| Crystal | Space group | Case | Functional | Remark | Result |
|---|---|---|---|---|---|
| B<sub>6</sub>N<sub>5</sub>P | Cm | (001) biaxial strain, ε<sub>∥</sub> = +2.4%, ε<sub>⊥</sub> = 0 | MACE-MPA-0 (machine-learned potential) | - | total energy per atom referenced to zero strain 17.36 meV/atom; mean in-plane stress (negative in compression) 15.96 GPa |
| In<sub>2</sub>GeGa<sub>2</sub>Te<sub>5</sub> | R3m | under biaxial strain of -1.5% in the (0001) plane | PBEsol | - | DOS near E<sub>F</sub> (about ±0.2 eV) 0.420 states/eV per atom; mean in-plane stress (negative in compression) -0.972 GPa |
| La2AuZn | P4/mmm | +2.4% biaxial strain in the (001) plane, other dimensions held | PBE | - | ⟨d<sub>NN</sub>⟩ 3.320 Å; minimum distance from Zn to its nearest neighbors 3.325 Å; distance from Zn to its farthest first-shell neighbor 3.325 Å |
| ordered Hf<sub>0.5</sub>Ti<sub>0.5</sub>C | P4/mmm | - | PET-OMAD-S (machine-learned potential) | - | wavenumber of the lowest-lying optical phonon at the Brillouin zone centre (negative if imaginary) 207.8 1/cm |
| TiGeSi<sub>2</sub>O<sub>8</sub> | Immm | (100) biaxial strain, ε<sub>∥</sub> = +2%, ε<sub>⊥</sub> = 0 | LDA | - | orientationally averaged effective hole mass (harmonic average) 1.614 m₀ |
| WTiO<sub>4</sub> | Cmmm | +2.4% uniaxial deformation along [010], cell otherwise fixed | PBEsol | - | ⟨d<sub>NN</sub>⟩ 1.985 Å; minimum distance from W to its nearest neighbors 1.960 Å; distance from W to its farthest first-shell neighbor 2.034 Å |
| Fe<sub>3</sub>Co<sub>5</sub> | Pmm2 | uniaxially strained by +1.5% along [001] | PBE | - | net magnetic moment μ 2.10 μ_B/atom |
| NdFeAgSi<sub>3</sub> | P-6m2 | - | r2SCAN | - | net magnetic moment μ 0.80 μ_B/atom |
| B3 BeS | - | uniaxially strained by -2% along [001] | PBE | - | theoretical E<sub>g</sub> (direct) 5.563 eV |
| PbSn | R-3m | under biaxial strain of -3% in the (10-10) plane | PBE | - | volume per atom 29.8 Å^3/atom |
| PMnO3 | P4mm | - | PBE | not the ground state | maximum spin magnetic moment on a single atom 3.846 μ_B |
| BaSrZr<sub>2</sub>O<sub>6</sub> | Imm2 | - | PBEsol | - | theoretical band gap 3.41 eV |
| Pb<sub>3</sub>SnS<sub>4</sub> | P4/mmm | - | optB88-vdW | doubtful: so small a gap may close between the k-points | theoretical band gap 0.05 eV |
| Ni<sub>2</sub>PtCuAl<sub>2</sub> | P-4m2 | at 20 GPa | r2SCAN | - | DOS near E<sub>F</sub> (about ±0.2 eV) 0.535 states/eV per atom |
| Pb2Zn2Se3Te | Pm | on the lattice of Cd2Zn2Se3Te | HSE06 | doubtful: the step to a band edge, which was taken from another method's bands, may not hold here | theoretical band gap 0.62 eV |
| WSeTe | - | sheet, +3% uniaxial strain along a shortest lattice vector | PBE | - | work function φ 4.68 eV |